Simulation summary

* Li₅Ag (#189): MACE-MPA-0 (machine-learned potential) (remark: without LO-TO splitting) highest phonon wavenumber at q = 0 (without LO–TO splitting) 348 cm^-1
* CsZnAs (C2/m): r2SCAN (remark: without LO-TO splitting) highest phonon wavenumber at q = 0 (without LO–TO splitting) 266 cm^-1
* Pb₂AlTaO₆ (#225): SevenNet-l3i5 (machine-learned potential) (remark: without LO-TO splitting) highest phonon wavenumber at q = 0 (without LO–TO splitting) 803 cm^-1
* LaYPd₄Al₂ (#187): PBEsol (remark: without LO-TO splitting) highest phonon wavenumber at q = 0 (without LO–TO splitting) 290 cm^-1